First-principles data

Cu adatom on Cu(111), ε_biax = +1.5% by r2SCAN+rVV10 → shortest distance to an Cu atom at the most stable adsorption site 2.35 Å, adatom height at the lowest-energy site, relative to the outermost atom of the clean surface 1.80 Å, QTAIM (Bader) charge at the minimum-energy site 0.03 e, magnitude of the adatom's Hirshfeld magnetic moment (spin only) at the lowest-energy site 0.00 μ_B, energy of the hcp hollow relative to the fcc hollow 0.014 eV